Simulation summary

When CdSe2TeZn2 [P3m1, no. 156] is calculated with PET-OMAD-S+D3(BJ) (machine-learned potential), the frequency of the lowest Γ-point optical mode (negative values denote imaginary frequencies) is 30.86 cm-1.